Simulation summary

Task: estimate the r²SCAN result for the 99Ru Mössbauer parameters of ScRuSn (space group No. 129).
Answer: δ(Ru) relative to metallic Ru -0.41 mm/s, quadrupolar coupling constant at the Ru nucleus 0.29 mm/s, EFG tensor eigenvalue V_zz for Ru 3.78 ×10²¹ V/m² and EFG asymmetry parameter η at the Ru site 0.00

Q: What does r²SCAN give for the 99Ru Mössbauer spectrum of ThRu2Si2 (space group I4/mmm)?
A: The δ(Ru) relative to metallic Ru is -0.27 mm/s, the quadrupolar coupling constant at the Ru nucleus is 0.19 mm/s, the EFG tensor eigenvalue V_zz for Ru is 2.45 ×10²¹ V/m² and the EFG asymmetry parameter η at the Ru site is 0.00.

Task: estimate the r²SCAN+rVV10 result for the 99Ru Mössbauer parameters of RuIrSb6 (space group No. 12).
Answer: δ(Ru) relative to metallic Ru -0.47 mm/s, quadrupolar coupling constant at the Ru nucleus 0.31 mm/s, EFG tensor eigenvalue V_zz for Ru 4.00 ×10²¹ V/m² and EFG asymmetry parameter η at the Ru site 0.14

Task: estimate the r²SCAN result for the 99Ru Mössbauer parameters of SrRuIn4 (space group No. 63).
Answer: δ(Ru) relative to metallic Ru -0.50 mm/s, quadrupolar coupling constant at the Ru nucleus -0.26 mm/s, EFG tensor eigenvalue V_zz for Ru -3.33 ×10²¹ V/m² and EFG asymmetry parameter η at the Ru site 0.44

Task: estimate the r²SCAN result for the 99Ru Mössbauer parameters of Y2RuGe (space group No. 11).
Answer: δ(Ru) relative to metallic Ru -0.14 mm/s, quadrupolar coupling constant at the Ru nucleus -1.06 mm/s, EFG tensor eigenvalue V_zz for Ru -13.7 ×10²¹ V/m² and EFG asymmetry parameter η at the Ru site 0.41

Task: estimate the r²SCAN result for the 99Ru Mössbauer parameters of CaRuSi (space group No. 129).
Answer: δ(Ru) relative to metallic Ru -0.33 mm/s, quadrupolar coupling constant at the Ru nucleus 0.77 mm/s, EFG tensor eigenvalue V_zz for Ru 9.90 ×10²¹ V/m² and EFG asymmetry parameter η at the Ru site 0.00

Task: estimate the r²SCAN result for the 99Ru Mössbauer parameters of Y3RuAl3 (space group No. 12).
Answer: δ(Ru) relative to metallic Ru -0.01 mm/s, quadrupolar coupling constant at the Ru nucleus -0.69 mm/s, EFG tensor eigenvalue V_zz for Ru -8.87 ×10²¹ V/m² and EFG asymmetry parameter η at the Ru site 0.54

Task: estimate the r²SCAN result for the 99Ru Mössbauer parameters of TiTaFeRu (space group No. 99).
Answer: δ(Ru) relative to metallic Ru 0.05 mm/s, quadrupolar coupling constant at the Ru nucleus 0.05 mm/s, EFG tensor eigenvalue V_zz for Ru 0.67 ×10²¹ V/m² and EFG asymmetry parameter η at the Ru site 0.00

Task: estimate the r²SCAN result for the 99Ru Mössbauer spectrum of GdRuGe (space group Pnma).
Answer: δ(Ru) relative to metallic Ru -0.37 mm/s, quadrupolar coupling constant at the Ru nucleus 0.52 mm/s, EFG tensor eigenvalue V_zz for Ru 6.72 ×10²¹ V/m² and EFG asymmetry parameter η at the Ru site 0.25

Q: What does r²SCAN give for the 99Ru Mössbauer parameters of SrRuGe3 (space group No. 107)?
A: The δ(Ru) relative to metallic Ru is -0.30 mm/s, the quadrupolar coupling constant at the Ru nucleus is 0.26 mm/s, the EFG tensor eigenvalue V_zz for Ru is 3.31 ×10²¹ V/m² and the EFG asymmetry parameter η at the Ru site is 0.00.

Q: What does r²SCAN give for the 99Ru Mössbauer parameters of LaRuIrGa2 (space group No. 119)?
A: The δ(Ru) relative to metallic Ru is -0.43 mm/s, the quadrupolar coupling constant at the Ru nucleus is 0.58 mm/s, the EFG tensor eigenvalue V_zz for Ru is 7.55 ×10²¹ V/m² and the EFG asymmetry parameter η at the Ru site is 0.00.

Q: What does r²SCAN give for the 99Ru Mössbauer spectrum of V2Ru (space group C2/m)?
A: The δ(Ru) relative to metallic Ru is 0.20 mm/s, the quadrupolar coupling constant at the Ru nucleus is 0.20 mm/s, the EFG tensor eigenvalue V_zz for Ru is 2.57 ×10²¹ V/m² and the EFG asymmetry parameter η at the Ru site is 0.67.

Q: What does r²SCAN+rVV10 give for the 99Ru Mössbauer parameters of Rb2TlRuCl6 (space group No. 87)?
A: The δ(Ru) relative to metallic Ru is -0.67 mm/s, the quadrupolar coupling constant at the Ru nucleus is -1.60 mm/s, the EFG tensor eigenvalue V_zz for Ru is -20.7 ×10²¹ V/m² and the EFG asymmetry parameter η at the Ru site is 0.00.

Q: What does r²SCAN give for the 99Ru Mössbauer parameters of Y2Ru3Al (space group No. 194)?
A: The δ(Ru) relative to metallic Ru is 0.02 mm/s, the quadrupolar coupling constant at the Ru nucleus is -0.48 mm/s, the EFG tensor eigenvalue V_zz for Ru is -6.14 ×10²¹ V/m² and the EFG asymmetry parameter η at the Ru site is 0.80.

Task: estimate the r²SCAN result for the 99Ru Mössbauer parameters of Nb3Ru4Zn (space group No. 139).
Answer: δ(Ru) relative to metallic Ru -0.12 mm/s, quadrupolar coupling constant at the Ru nucleus 0.12 mm/s, EFG tensor eigenvalue V_zz for Ru 1.56 ×10²¹ V/m² and EFG asymmetry parameter η at the Ru site 0.25

Q: What does r²SCAN give for the 99Ru Mössbauer parameters of Ta6RuRh5 (space group No. 71)?
A: The δ(Ru) relative to metallic Ru is 0.04 mm/s and the quadrupolar coupling constant at the Ru nucleus is 0.03 mm/s.

Q: What does r²SCAN give for the 99Ru Mössbauer parameters of Sr2AcRuO6 (space group No. 14)?
A: The δ(Ru) relative to metallic Ru is 0.04 mm/s, the quadrupolar coupling constant at the Ru nucleus is 0.11 mm/s, the EFG tensor eigenvalue V_zz for Ru is 1.42 ×10²¹ V/m² and the EFG asymmetry parameter η at the Ru site is 0.99.

Task: estimate the r²SCAN result for the 99Ru Mössbauer spectrum of Sr2LaRuO6 (space group C2/m).
Answer: δ(Ru) relative to metallic Ru 0.07 mm/s, quadrupolar coupling constant at the Ru nucleus -0.04 mm/s, EFG tensor eigenvalue V_zz for Ru -0.57 ×10²¹ V/m² and EFG asymmetry parameter η at the Ru site 0.71

Task: estimate the r²SCAN result for the 99Ru Mössbauer spectrum of CaNi2RuGa4 (space group R-3m).
Answer: δ(Ru) relative to metallic Ru -0.51 mm/s, quadrupolar coupling constant at the Ru nucleus -0.14 mm/s, EFG tensor eigenvalue V_zz for Ru -1.86 ×10²¹ V/m² and EFG asymmetry parameter η at the Ru site 0.00

Q: What does r²SCAN give for the 99Ru Mössbauer parameters of La2RhRuO8 (space group No. 2)?
A: The δ(Ru) relative to metallic Ru is 0.09 mm/s, the quadrupolar coupling constant at the Ru nucleus is 1.07 mm/s, the EFG tensor eigenvalue V_zz for Ru is 13.8 ×10²¹ V/m² and the EFG asymmetry parameter η at the Ru site is 0.79.

Task: estimate the r²SCAN result for the 99Ru Mössbauer parameters of La3AcRu (space group No. 12).
Answer: δ(Ru) relative to metallic Ru 0.17 mm/s, quadrupolar coupling constant at the Ru nucleus -1.58 mm/s, EFG tensor eigenvalue V_zz for Ru -20.4 ×10²¹ V/m² and EFG asymmetry parameter η at the Ru site 0.24

Q: What does r²SCAN give for the 99Ru Mössbauer parameters of BaTiRuP2 (space group No. 119)?
A: The δ(Ru) relative to metallic Ru is -0.34 mm/s, the quadrupolar coupling constant at the Ru nucleus is 0.12 mm/s, the EFG tensor eigenvalue V_zz for Ru is 1.60 ×10²¹ V/m² and the EFG asymmetry parameter η at the Ru site is 0.00.

Task: estimate the r²SCAN result for the 99Ru Mössbauer parameters of Ca2RuNbO6 (space group No. 11).
Answer: δ(Ru) relative to metallic Ru -0.59 mm/s, quadrupolar coupling constant at the Ru nucleus 0.29 mm/s, EFG tensor eigenvalue V_zz for Ru 3.69 ×10²¹ V/m² and EFG asymmetry parameter η at the Ru site 0.24

Task: estimate the r²SCAN result for the 99Ru Mössbauer parameters of ScCoRuSi (space group No. 216).
Answer: δ(Ru) relative to metallic Ru -0.39 mm/s and quadrupolar coupling constant at the Ru nucleus 0.00 mm/s

Q: What does r²SCAN give for the 99Ru Mössbauer parameters of VRuRh (space group No. 194)?
A: The δ(Ru) relative to metallic Ru is -0.05 mm/s, the quadrupolar coupling constant at the Ru nucleus is 0.08 mm/s, the EFG tensor eigenvalue V_zz for Ru is 1.03 ×10²¹ V/m² and the EFG asymmetry parameter η at the Ru site is 0.00.

Task: estimate the r²SCAN result for the 99Ru Mössbauer parameters of MnRuIr2 (space group No. 123).
Answer: δ(Ru) relative to metallic Ru -0.11 mm/s and quadrupolar coupling constant at the Ru nucleus -0.04 mm/s

Task: estimate the r²SCAN result for the 99Ru Mössbauer parameters of K2RuO4 (potassium ruthenate) (space group No. 62).
Answer: δ(Ru) relative to metallic Ru 0.47 mm/s, quadrupolar coupling constant at the Ru nucleus 0.04 mm/s, EFG tensor eigenvalue V_zz for Ru 0.53 ×10²¹ V/m² and EFG asymmetry parameter η at the Ru site 0.48

Q: What does r²SCAN give for the 99Ru Mössbauer parameters of TaMnRuGe (space group No. 216)?
A: The δ(Ru) relative to metallic Ru is -0.33 mm/s and the quadrupolar coupling constant at the Ru nucleus is 0.00 mm/s.

Task: estimate the r²SCAN result for the 99Ru Mössbauer parameters of Na4RuN3 (space group No. 9).
Answer: δ(Ru) relative to metallic Ru 0.76 mm/s, quadrupolar coupling constant at the Ru nucleus -0.77 mm/s, EFG tensor eigenvalue V_zz for Ru -10.0 ×10²¹ V/m² and EFG asymmetry parameter η at the Ru site 0.69

Q: What does r²SCAN give for the 99Ru Mössbauer spectrum of AcRu2Si2 (space group I4/mmm)?
A: The δ(Ru) relative to metallic Ru is -0.32 mm/s, the quadrupolar coupling constant at the Ru nucleus is 0.43 mm/s, the EFG tensor eigenvalue V_zz for Ru is 5.49 ×10²¹ V/m² and the EFG asymmetry parameter η at the Ru site is 0.00.

Q: What does r²SCAN give for the 99Ru Mössbauer spectrum of La2Ni3RuGe4 (space group P-4m2)?
A: The δ(Ru) relative to metallic Ru is -0.37 mm/s, the quadrupolar coupling constant at the Ru nucleus is -0.13 mm/s, the EFG tensor eigenvalue V_zz for Ru is -1.72 ×10²¹ V/m² and the EFG asymmetry parameter η at the Ru site is 0.00.

Task: estimate the r²SCAN result for the 99Ru Mössbauer parameters of Li2RuCdH6 (space group No. 8).
Answer: δ(Ru) relative to metallic Ru -0.22 mm/s, quadrupolar coupling constant at the Ru nucleus 0.62 mm/s, EFG tensor eigenvalue V_zz for Ru 8.03 ×10²¹ V/m² and EFG asymmetry parameter η at the Ru site 0.95